Computed values

Within GGA-PBEsol, the (110) surface of B2 NiMn [Pm-3m] (4.1 Å film) is found to have an average nearest-neighbor distance of 2.411 Å, a height difference between the highest and lowest nuclei in the film of 2.162 Å and a shortest interatomic distance of 2.411 Å.

An Al_Cu× center (next to 4 Al, 3 Cu, 1 Pd and 2 Sn) in PdCu4Al4Sn [Cm] (30-atom cell) was studied in GGA-PBEsol, where its DOS within ~0.4 eV of EF equals 0.255 states/eV per atom.

A (110) slab of PtFe (about 8 Å thick, with Mn for the outermost Fe) was studied in WC, where its magnetic moment equals 1.95 μB/atom.

Within PBE+D3(BJ), β-gallium monosulfide [P63/mmc] (under +0.8% of biaxial strain in the (0001) plane) is found to have a lattice parameter a of 3.617 Å and a lattice constant c of 15.45 Å. As measured, unstrained GaS (hexagonal, P63/mmc) has a = 3.587, c = 15.492 Å.

Sb substituting for Ge (next to 4 Ge) in Ge3Si [R3m] (1 in 48) was studied in r²SCAN, where its calculated largest spacing between adjacent energy levels near the Fermi level equals 0.500 eV and its calculated gap between the highest occupied and lowest unoccupied levels equals 0.000 eV.

A Se_S center in thallium vanadium sulfide (Tl3VS4) [I-43m] (1 in 16) was studied in GGA-PBEsol, where its substitution energy E_sub equals 0.22 eV.

Within MACE-MPA-0 (machine-learned potential), a (10-10)-oriented TiCrC2 surface [R-3m] (5.1 Å film) is found to have a surface formation energy of 3.20 J/m².

Within DFT-LDA, a (111) slab of LiZn (about 14 Å thick, with Cd for the outermost Zn) is found to have a WF of 4.15 eV.